NaLa12Sn2VO24 [R3, No. 146], temperature: 300 / PET-MAD, anharmonic (SCPH), on a structure that the potential relaxed and DFT didn't / static ω_min in the supercell (SCPH, ML potential, T = 300 K) 35 cm-1 / static-limit frequency of the lowest-lying mode that doubles the unit cell, from SCPH at 300 K with a machine-learned force field 35 cm-1 / lowest static optical phonon frequency at Γ, if that mode is polar (SCPH, ML potential, 300 K) 49 cm-1 / anharmonicity score σ^A with quantum zero-point fluctuations at 300 K from SCPH using an MLIP 0.28 / F_vib(300 K, SCPH, MLIP) 9.9 meV/atom / lowest temperature of dynamical stability from SCPH with an MLIP 0.0 K
TlGaSe2 [I4/mcm, No. 140], temperature: 300 / PET-OMAD, anharmonic (SCPH), on a structure that the potential relaxed and DFT didn't / static ω_min in the supercell (SCPH, ML potential, T = 300 K) 15 cm-1 / static-limit frequency of the lowest-lying mode that doubles the unit cell, from SCPH at 300 K with a machine-learned force field 15 cm-1 / anharmonicity score σ^A with quantum zero-point fluctuations at 300 K from SCPH using an MLIP 0.27 / F_vib(300 K, SCPH, MLIP) -63.5 meV/atom / lowest temperature of dynamical stability from SCPH with an MLIP 0.0 K / lattice anharmonicity σ at 300 K (SCPH with a machine-learned force field, zero-point effects omitted) 0.27
Ca2LaGa3ZrSi2O14 [C2, No. 5], temperature: 300 / PET-MAD, anharmonic (SCPH), on a structure that the potential relaxed and DFT didn't / static ω_min in the supercell (SCPH, ML potential, T = 300 K) 44 cm-1 / static-limit frequency of the lowest-lying mode that doubles the unit cell, from SCPH at 300 K with a machine-learned force field 44 cm-1 / lowest static optical phonon frequency at Γ, if that mode is polar (SCPH, ML potential, 300 K) 63 cm-1 / anharmonicity score σ^A with quantum zero-point fluctuations at 300 K from SCPH using an MLIP 0.22 / F_vib(300 K, SCPH, MLIP) 45.5 meV/atom / lowest temperature of dynamical stability from SCPH with an MLIP 0.0 K